Simulation summary

MoPtNi2 (I-4m2) by DFT-PBEsol → elastic modulus C13 223.2 GPa, elastic modulus C33 400.4 GPa, elastic modulus C44 147.6 GPa, Poisson's ratio (Hill) 0.326, longitudinal sound speed in the polycrystalline material 5.606 km s⁻¹, vt (polycrystal) 2.849 km s⁻¹
Ca1 Ir1 La2 (R-3m) by DFT-PBEsol → elastic modulus C13 12.29 GPa, elastic modulus C33 26.79 GPa, elastic modulus C44 8.29 GPa, Poisson's ratio (Hill) 0.295, longitudinal sound speed in the polycrystalline material 2.530 km s⁻¹, vt (polycrystal) 1.364 km s⁻¹
Co3 Fe3 Ni1 (I4mm) by DFT-PBEsol → elastic modulus C13 168.0 GPa, elastic modulus C33 293.3 GPa, elastic modulus C44 114.2 GPa, largest atomic spin magnetic moment 2.516 μB, Poisson's ratio (Hill) 0.334, longitudinal sound speed in the polycrystalline material 5.922 km s⁻¹
Bi2 Hg1 Sn1 (R-3m) by rev-vdW-DF2 → elastic modulus C13 40.48 GPa, elastic modulus C33 49.59 GPa, elastic modulus C44 29.80 GPa, Poisson's ratio (Hill) 0.364, longitudinal sound speed in the polycrystalline material 2.535 km s⁻¹, vt (polycrystal) 1.173 km s⁻¹
ordered Mg0.25Cd0.5Hg0.25Se (I-42m) by DFT-PBEsol → elastic modulus C13 44.88 GPa, elastic modulus C33 62.54 GPa, elastic modulus C44 21.86 GPa, Poisson's ratio (Hill) 0.365
Au1 Mg1 Y2 (P4/mmm) by DFT-PBEsol → elastic modulus C13 43.70 GPa, elastic modulus C33 69.98 GPa, elastic modulus C44 34.86 GPa, Poisson's ratio (Hill) 0.297, longitudinal sound speed in the polycrystalline material 3.763 km s⁻¹, vt (polycrystal) 2.023 km s⁻¹
ordered Mg0.5Zn0.5Pd (P4/mmm) by DFT-PBEsol → elastic modulus C13 119.0 GPa, elastic modulus C33 144.8 GPa, elastic modulus C44 81.07 GPa, Poisson's ratio (Hill) 0.333, longitudinal sound speed in the polycrystalline material 4.773 km s⁻¹, vt (polycrystal) 2.389 km s⁻¹
Cr1 Rh2 (I4_1/amd) by DFT-PBEsol → elastic modulus C13 169.5 GPa, elastic modulus C33 388.3 GPa, elastic modulus C44 195.8 GPa, largest atomic spin magnetic moment 1.597 μB, Poisson's ratio (Hill) 0.239, longitudinal sound speed in the polycrystalline material 6.508 km s⁻¹
ordered Mg0.4Cd0.6Se0.2Te0.8 (R3m) by DFT-PBEsol → elastic modulus C13 28.64 GPa, elastic modulus C33 65.73 GPa, elastic modulus C44 11.54 GPa, Poisson's ratio (Hill) 0.354, longitudinal sound speed in the polycrystalline material 3.434 km s⁻¹, vt (polycrystal) 1.632 km s⁻¹
Co2 Fe3 Ni1 (P4mm) by DFT-PBEsol → elastic modulus C13 127.1 GPa, elastic modulus C33 192.3 GPa, elastic modulus C44 101.6 GPa, largest atomic spin magnetic moment 2.429 μB, Poisson's ratio (Hill) 0.356, longitudinal sound speed in the polycrystalline material 5.149 km s⁻¹
Co1 Rh4 (R-3m) by DFT-PBEsol → elastic modulus C13 142.1 GPa, elastic modulus C33 531.7 GPa, elastic modulus C44 140.2 GPa, largest atomic spin magnetic moment 1.721 μB, Poisson's ratio (Hill) 0.257, longitudinal sound speed in the polycrystalline material 6.400 km s⁻¹
ordered CdS0.2Se0.8 (I-4) by DFT-PBEsol → elastic modulus C13 47.82 GPa, elastic modulus C33 65.81 GPa, elastic modulus C44 23.16 GPa, Poisson's ratio (Hill) 0.366, longitudinal sound speed in the polycrystalline material 3.686 km s⁻¹, vt (polycrystal) 1.695 km s⁻¹
Hf2 Pt1 S4 Se2 (P3m1) by rVV10 → elastic modulus C13 15.37 GPa, elastic modulus C33 40.20 GPa, elastic modulus C44 11.83 GPa, Poisson's ratio (Hill) 0.243
Mg2 Mn1 Ni3 (P6_3/mmc) by DFT-PBEsol → elastic modulus C13 65.66 GPa, elastic modulus C33 247.8 GPa, elastic modulus C44 53.04 GPa, largest atomic spin magnetic moment 2.942 μB, Poisson's ratio (Hill) 0.271, longitudinal sound speed in the polycrystalline material 6.039 km s⁻¹
Ca1 Ge2 Mn1 Ru1 (I-4m2) by DFT-PBEsol → elastic modulus C13 77.18 GPa, elastic modulus C33 166.2 GPa, elastic modulus C44 59.37 GPa, largest atomic spin magnetic moment 2.712 μB, Poisson's ratio (Hill) 0.291, longitudinal sound speed in the polycrystalline material 5.140 km s⁻¹
HgGa4P4Se (R3m) by DFT-PBEsol → elastic modulus C13 42.02 GPa, elastic modulus C33 166.4 GPa, elastic modulus C44 32.49 GPa, Poisson's ratio (Hill) 0.277, longitudinal sound speed in the polycrystalline material 4.983 km s⁻¹, vt (polycrystal) 2.767 km s⁻¹
Fe3RhCo2 (P4/mmm) by DFT-PBEsol → elastic modulus C13 196.5 GPa, elastic modulus C33 274.4 GPa, elastic modulus C44 139.1 GPa, largest atomic spin magnetic moment 2.925 μB, Poisson's ratio (Hill) 0.322, longitudinal sound speed in the polycrystalline material 6.077 km s⁻¹
Co2 Ni4 Pd1 (R-3m) by DFT-PBEsol → elastic modulus C13 125.0 GPa, elastic modulus C33 413.6 GPa, elastic modulus C44 93.37 GPa, largest atomic spin magnetic moment 1.800 μB, Poisson's ratio (Hill) 0.294, longitudinal sound speed in the polycrystalline material 6.147 km s⁻¹
Ga1 Hf1 Pd1 Ru1 (I-4m2) by DFT-PBEsol → elastic modulus C13 164.8 GPa, elastic modulus C33 269.0 GPa, elastic modulus C44 88.39 GPa, Poisson's ratio (Hill) 0.335, longitudinal sound speed in the polycrystalline material 4.889 km s⁻¹, vt (polycrystal) 2.434 km s⁻¹
Cs3Au2I (P4/mmm) by DFT-PBEsol → elastic modulus C13 9.14 GPa, elastic modulus C33 21.58 GPa, elastic modulus C44 8.83 GPa, Poisson's ratio (Hill) 0.252
Au1 Bi5 Ca8 (I-4) by DFT-PBEsol → elastic modulus C13 18.91 GPa, elastic modulus C33 72.70 GPa, elastic modulus C44 12.50 GPa, Poisson's ratio (Hill) 0.287
CsLiMgS2 (I-4m2) by DFT-PBEsol → elastic modulus C13 15.66 GPa, elastic modulus C33 41.27 GPa, elastic modulus C44 13.26 GPa, Poisson's ratio (Hill) 0.237, longitudinal sound speed in the polycrystalline material 4.060 km s⁻¹, vt (polycrystal) 2.385 km s⁻¹
As2 Hf1 Mn1 (P-3m1) by DFT-PBEsol → elastic modulus C13 57.92 GPa, elastic modulus C33 119.5 GPa, elastic modulus C44 88.63 GPa, largest atomic spin magnetic moment 3.207 μB, Poisson's ratio (Hill) 0.228
Hf1 Ir2 Y1 (P4/mmm) by DFT-PBEsol → elastic modulus C13 144.7 GPa, elastic modulus C33 258.2 GPa, elastic modulus C44 63.11 GPa, Poisson's ratio (Hill) 0.350, longitudinal sound speed in the polycrystalline material 4.090 km s⁻¹, vt (polycrystal) 1.963 km s⁻¹